{"formula": "Ge1 In1 Se3", "sg": "R-3", "xc": "r2SCAN+rVV10", "mean atomic volume [Å^3/atom]": 26}
{"formula": "Ga3 O2 Sc9", "sg": "P-3m1", "xc": "r²SCAN", "mean atomic volume [Å^3/atom]": 18}